formula; system; theory; remark; result
reaction Mo(N(CH3)2)4* → Mo(N(CH3)2)3* + N(CH3)2* on Mo/N-terminated β-Mo2N(001); -; harmonic transition-state theory on optB88-vdW//rev-vdW-DF2; the same calculation in rev-vdW-DF2 missed its lab check on barriers; "log10 k_fwd (s⁻¹) at 200 °C 11.7; log10 k_fwd (s⁻¹) at 300 °C 11.9; log10 k_fwd (s⁻¹) at 400 °C 12.1; log10 kb (s⁻¹ per site, unit coverages) at 300 °C -2.1; log10 of the reaction probability per gas-surface collision at 300 °C 0.0"
amorphous InGaZnO₄ (a-InGaZnO₄); O atom (bonded to 3 In and 1 Ga at 1.90 to 2.56 Å), pristine, quenched model 5; HSE06 on r2SCAN geometries; "such values missed their lab check; a learned potential made the glass"; ¹⁷O quadrupole coupling constant (C_Q) -2.25 MHz
the gas-phase reaction HfEt4 + HF → HfEt3F + C2H6; -; ωB97M(2)//PBE0-D3(BJ); -; ΔrH(298 K) -246.7 kJ mol⁻¹
the gas-phase ion-pair formation e⁻ + Ir(MeCp)(chd) → Ir(chd)⁺ + MeCp⁻ + e⁻; chd: 1,3-cyclohexadiene; r2SCAN-D4//ωB97X-D3(BJ); not checked against measurements; thermodynamic threshold energy at 0 K 9.84 eV
the reaction CH3N(C)CH* → CH3NC* + CH* on W(110); -; rev-vdW-DF2; -; "N-C separation at the saddle point for the dissociating bond 1.88 angstrom; transition-state imaginary-mode wavenumber with immobile slab atoms, sign dropped 502 1/cm; net Bader charge of the adsorbate at the transition state -1.67 e; zero-point energy correction to the forward activation energy -0.11 eV"
clean Mo(110); "reaction Mo(C6H6)2 → C12H11Mo* + H* (by C-H scission) at a full inhibitor layer of acetylacetone (enol) (bound by Hacac → C5H7O2* + ½ H2; 3.3 per nm²), A = 1.54 nm² per cell"; rev-vdW-DF2//r2SCAN+rVV10; "not checked against measurements; a spectator ligand has slipped on or left its metal; a structure isn't fully relaxed"; "transition-state energy relative to the separated reactants 2.87 eV; change in transition-state energy due to the inhibitor (inhibited − uninhibited, most favorable site on each) 5.80 eV; reaction energy to the adsorbed products, relative to the separated reactants 2.29 eV"
amorphous MoO₃, OH coverage 4.1 nm⁻² (native MoOx model); MoO2Br2 adsorbed, 1.46 nm² slab cell, gas phase at 10 Pa; transition-state theory on HSE06-D3(BJ)//r2SCAN+rVV10; "not checked against measurements; one patch of a glass that a learned potential made"; log10 of the equilibrium site occupancy (fraction of sites) by the intact molecule at 250 °C, neglecting reactions -6.6
the reaction MoO2Cl2* + SiH3* → MoO2Cl* + SiH3Cl* on Si-terminated tetragonal MoSi2(112); -; r2SCAN+rVV10//rev-vdW-DF2; "the same calculation in rev-vdW-DF2 missed its lab check; only an estimate, as no saddle converged"; barrier height from the separately adsorbed reactants 3.51 eV